According to PBEsol, a neutral Ge vacancy in SrRh2SiGe [I4mm] (25-atom cell) has a density of states within about 0.4 eV of the Fermi energy of 0.406 states/eV per atom.
At the r2SCAN+D3(BJ) level, Y4InSeS2 [I-4m2, No. 119] shows a density of states within about 0.4 eV of the Fermi energy of 0.269 states/eV per atom and a ΔE_mix vs. I4/mmm Y4InSe3 and I4/mmm Y4InS3 of 3.131 meV atom⁻¹.
According to PBEsol, Y2AuP2O [C2/m, No. 12] has a density of states within about 0.4 eV of the Fermi energy of 0.110 states/eV per atom.
At the r2SCAN level, a substitutional ruthenium impurity at the vanadium site (Ru_{V}) in A15 V3Pd (substitution level 1/24) shows a density of states within about 0.4 eV of the Fermi energy of 1.234 states/eV per atom.
At the HSE06 level, a substitutional nitrogen impurity at the carbon site (NC) (next to 4 Si) in ordered Ge0.5Si2.5C [P3m1, No. 156] (substitution level 1/8) shows a density of states within about 0.4 eV of the Fermi energy of 0.128 states/eV per atom.
At the r2SCAN level, a substitutional iridium impurity at the aluminum site (IrAl) (site 3 of 3) in WAl5 [P6322, No. 182] (substitution level 1/30) shows a density of states within about 0.4 eV of the Fermi energy of 0.259 states/eV per atom.
According to PBEsol, La2Ir3PtSn4 [P-4m2] has a density of states within about 0.4 eV of the Fermi energy of 0.653 states/eV per atom.
At the optB88-vdW level, a substitutional germanium impurity at the tin site (GeSn) (4-fold site) in SrMg2Sn2 [Cmme, No. 67] (substitution level 1/12) shows a density of states within about 0.4 eV of the Fermi energy of 0.206 states/eV per atom.
At the r2SCAN level, W substituting for Mo in Ta3Mo2Rh [P4/mmm] (1 in 8) shows a density of states within about 0.4 eV of the Fermi energy of 0.607 states/eV per atom.
According to HSE06, O substituting for N in Zr4N [Pm-3m] (1 in 8) has a density of states within about 0.4 eV of the Fermi energy of 0.677 states/eV per atom.
According to PBEsol, Co substituting for Pd in VPdNi4 [F-43m] (1 in 4) has a density of states within about 0.4 eV of the Fermi energy of 1.081 states/eV per atom, a spin polarisation near the Fermi level of -13.85 %, a net magnetic moment of the simulation cell (spin only) of 1.68 μB and a maximum spin magnetic moment on a single atom of 1.469 μB.
According to WC, a neutral vacancy on the gold sublattice (VAu) (site 1 of 2) in Au3Ag12In [P4/mmm, No. 123] (32 atoms/cell) has a density of states within about 0.4 eV of the Fermi energy of 0.292 states/eV per atom.